DFT results

crystal; space group; case; functional; remark; E_f [eV]
Sr2Mg2Sb3; P-1; neutral Mg vacancy defect (site 2 of 2), 28-atom supercell, elemental reference states; DFT (r2SCAN); -; 2.5
BaCo2P2O8; P-3; neutral P vacancy defect, 39-atom supercell, elemental reference states; DFT (r2SCAN); -; 10.4
HfPd2In; P4/mmm; neutral antisite Hf on the Pd sublattice, 32-atom supercell, elemental reference states; MACE-MPA-0 (machine-learned potential); -; 1.4
ZnO; R3m; neutral Zn vacancy defect (site 1 of 4), 32-atom host supercell, O-rich regime; MS1; doubtful: it includes the strain energy of another functional's geometry; 2.3